Calculated properties

derived from displacements and Berry phases for the dielectric response (r2SCAN+U) gives SrW2O6 (C2/m) a frequency of the softest polar mode of 115 cm⁻¹. r2SCAN+U predicts that Cu$_2$PdO$_3$ (Cccm, no. 66) (temperature: 300) (remark: without scattering by spins) has a largest principal value of the r2SCAN+U BTE lattice thermal conductivity tensor at room temperature of 59.08 W/mK, an average lattice thermal conductivity of the isotopically pure crystal at room temperature (BTE, r2SCAN+U) of 53.66 W/mK, a r2SCAN+U phonon thermal conductivity in the a direction at room temperature from Boltzmann transport theory of 59.08 W/mK, a lattice contribution to the thermal conductivity along b at room temperature (Peierls–Boltzmann equation, r2SCAN with a Hubbard U correction) of 44.56 W/mK and a c-axis lattice thermal conductivity at room temperature from the Boltzmann transport equation with r2SCAN+U of 49.92 W/mK. Boltzmann equation in PET-MAD, on a structure that the potential relaxed and DFT didn't gives CuScS2 (P3m1) (temperature: 300) a ratio of coherences' conductivity κ$_C$ to total lattice thermal conductivity at room temperature (Boltzmann equation, machine-learned force field) of 3.22 %, a relative contribution of four-phonon processes to the scattering of heat-carrying modes at room temperature, from the Boltzmann transport equation with a machine-learned potential of 10.8 %, a mean free path above which phonons carry half of the heat at room temperature (Boltzmann transport, machine-learned potential) of 45.9 nm, a lattice thermal conductivity along the a axis at room temperature from the Boltzmann transport equation with a machine learning interatomic potential of 4.77 W/mK, a lattice thermal conductivity κ$_b$ at room temperature from BTE calculations with an ML potential of 4.77 W/mK and a c-axis κ$_{lat}$ at room temperature from Boltzmann transport with a machine-learned force field of 3.75 W/mK. r2SCAN predicts that a (010)-oriented Hf$_2$IrAl$_3$ surface (Ama2, no. 40) has a specific surface energy of 2.02 J/m². HSEsol gives ordered ZnI$_{2.5}$Cl$_{0.5}$ (C2, no. 5) a computed energy gap of 2.95 eV. r2SCAN+D4 gives ordered GeTe$_{0.875}$Se$_{0.125}$ (R3m, no. 160) a net spin moment of 0.00 μ_B/atom. r2SCAN+U gives Cs$_5$NiO$_2$(O$_2$)$_2$ (P$\bar{1}$, no. 2) a modulus of rigidity of 10 GPa and an E of 26 GPa. r2SCAN+U predicts that Mg$_2$TaVO$_6$ (R3, no. 146) has a largest atomic magnetic moment of 1.51 μB, a μ$_{0M}$ of 0.00 T and a ferromagnetic stabilization energy relative to the lowest competing magnetic order of -2 meV per magnetic atom.